First-principles data

Task: estimate the DFT (PBEsol) result for bcc metallic silver (remark: doubtful).
Answer: average DOS within approximately ±0.2 eV of the Fermi level 0.280 states/eV per atom